Computed values

| Formula | Space group | Theory | Remark | net spin moment [μB per atom] |
|---|---|---|---|---|
| Cs2YInCl6 | Fm-3m | r2SCAN+rVV10 | - | 0.00 |
| hexagonal MnMo2O7 | P-6m2, no. 187 | r2SCAN | - | 0.00 |
| tetragonal Pt2ZnAl | P4/mmm, no. 123 | r2SCAN | - | 0.00 |
| Zr4TiPb3 | Cmcm | PBE | - | 0.04 |
| CaGaSnH | P3m1 | PBE | - | 0.00 |
| tetragonal Cs4Sn5 | I4mm, no. 107 | r2SCAN | - | 0.00 |
| monoclinic SrZnSbH | Cm, no. 8 | HSE06 | - | 0.00 |
| orthorhombic Na2CrSe2 | Cmcm, no. 63 | PBE | - | 0.00 |
| rhombohedral LiScSe2 | R-3m, no. 166 | r2SCAN | - | 0.00 |
| orthorhombic Gd2RuC2Br | Amm2, no. 38 | r2SCAN+rVV10 | - | 2.47 |
| orthorhombic Hf3Ir2Si3 | Cmcm, no. 63 | PBE | - | 0.00 |
| rhombohedral Tl2Y2SnTe5 | R3m, no. 160 | r2SCAN | - | 0.00 |
| orthorhombic SmTaO4 (samarium tantalate) | Cmc2_1, no. 36 | r2SCAN+rVV10 | 4f moments left out | 0.00 |
| tetragonal Nb2Ir2GaGe | P-4m2, no. 115 | PBE | - | 0.00 |
| tetragonal CaIBr (calcium bromide iodide) | I4/m, no. 87 | r2SCAN+rVV10 | - | 0.00 |
| PbFCl-type lanthanum fluoride selenide | P4/nmm, no. 129 | HSE06 | - | 0.00 |